First-principles data

| formula | space group | system | functional | remark | result | expt. |
|---|---|---|---|---|---|---|
| Pb3SSeTe | P3m1, No. 156 | - | r2SCAN | - | lattice constant a 4.404 Å; c lattice constant 21.55 Å | - |
| Al$_{6}$Ti$_{7}$ | R$\bar{3}$m | - | r2SCAN | - | lattice constant a 5.172 Å; c lattice constant 27.53 Å | - |
| Fe4ZnGa | C2/m | - | PBEsol | - | lattice constant a 8.580 Å; b 4.031 Å; c lattice constant 4.993 Å; D$_{calc}$ 8.475 g/cm³; mean nearest-neighbour (NN) spacing 2.445 Å; interaxial angle β in the conventional cell 125.6 ° | - |
| GaCd$_{2}$AgSe$_{4}$ | I$\bar{4}$2m | - | HSE06 | - | lattice constant a 6.094 Å; c lattice constant 11.65 Å; D$_{calc}$ 5.511 g/cm³; mean nearest-neighbour (NN) spacing 2.515 Å; shortest nearest-neighbor distance 2.424 Å | GaCd2AgSe4 (orthorhombic wurtzite superstructure): density 5.763 g/cm³ (calculated from lattice parameters) |
| Cu2CdSnS2Se2 | C2 | Br substituting for Se, 1 in 8 | r2SCAN | - | lattice constant a 12.57 Å; b 5.729 Å; c lattice constant 5.734 Å; average distance from the impurity site to the 4 nearest atoms 2.780 Å; relative change in volume per atom 1.520 % | - |
| Pd$_{3}$ScCa$_{2}$As$_{4}$ | P$\bar{4}$m2 | Zr$_{Sc}$, 1/4 substitution | r2SCAN | - | lattice constant a 4.279 Å; c lattice constant 10.92 Å; average distance from the impurity site to the 8 nearest atoms 2.844 Å; relative change in volume per atom 0.253 % | - |
| YKSiS$_{4}$ | P2$_{1}$ | Ba$_{Y}$, 1/4 substitution | r2SCAN | - | lattice constant a 6.620 Å; b 6.531 Å; c lattice constant 8.729 Å; average distance from the impurity site to the 7 nearest atoms 3.148 Å; relative change in volume per atom 3.281 % | - |
| Mg$_{2}$SiO$_{4}$ | P$\bar{3}$m1 | Pt$_{Mg}$ (site 2 of 2), x_Pt = 12.5% | HSE06 | - | lattice constant a 5.983 Å; c lattice constant 4.845 Å; average distance from the impurity site to the 6 nearest atoms 2.238 Å; relative change in volume per atom 2.953 % | - |
| FeLa$_{2}$LiO$_{6}$ | R$\bar{3}$ | Ru$_{Fe}$, 1/4 substitution | r2SCAN | not the ground state | lattice constant a 5.484 Å; c lattice constant 13.17 Å; average distance from the impurity site to the 6 nearest atoms 1.937 Å; relative change in volume per atom 1.977 % | - |
| BiSrAs | C2/c | - | PBEsol | - | lattice constant a 4.506 Å; b 18.05 Å; c lattice constant 4.325 Å | - |
| SrAl2Te4 | Cccm | - | HSE06 | - | lattice constant a 6.737 Å; b 11.82 Å; c lattice constant 11.85 Å | - |
| Sr2CuO3 | Immm | Pt substituting for Cu, 1 in 5 | r2SCAN | - | lattice constant a 3.519 Å; b 3.944 Å; c lattice constant 12.64 Å; average distance from the impurity site to the 4 nearest atoms 2.041 Å; relative change in volume per atom 1.020 % | - |